Calculated properties

When tetragonal TiW7 in P4/mmm is calculated with r2SCAN+rVV10, the mass per unit volume is 17.64 g/cc, the formation energy with respect to competing phases is 0 meV/atom, the cohesive energy is 8.03 eV/atom and the density of states at the Fermi level is 0.35 per eV per atom. When tetragonal CuTe4Y5 in I4/m is calculated with HSE06 hybrid DFT, the average volume per atom is 28.1 Å³/atom.